First-principles data

α-AlF3(01-12) at the pentacoordinated surface site, ligand transfer F* + AlCl(CH3)2 → Cl* + AlF(CH3)2, which hands Cl to a top Al atom (originally bonded to 5 F; already with 1 Cl in place of as many F), cell area 1.92 nm²
functional: HSE06-D3(BJ)//r²SCAN+rVV10
remark: not checked against measurements
lowest bound-state energy found, referenced to the separated reactants: -2.62 eV

a-HfO2 with an areal fluorine density of 6.7×10¹⁴ cm⁻², ligand transfer F* + AlCl(CH3)2 → CH3* + AlFCl(CH3), which hands CH3 to a top Hf atom (originally bonded to 5 F and 1 O), cell area 1.19 nm²
functional: HSE06-D3(BJ)//r²SCAN+rVV10
remark: not checked against measurements; one patch of a glass that a learned potential made; the surface is metastable, as it has a lower form
lowest bound-state energy found, referenced to the separated reactants: -2.24 eV
ΔE from the most strongly bound state found to the isolated products: 2.57 eV